tetragonal ordered CsI0.5Br0.5 [#123] by PET-OMAD-S (machine-learned potential) => energy of mixing from CsBr and CsI in the Pm-3m structure 14.82 meV/atom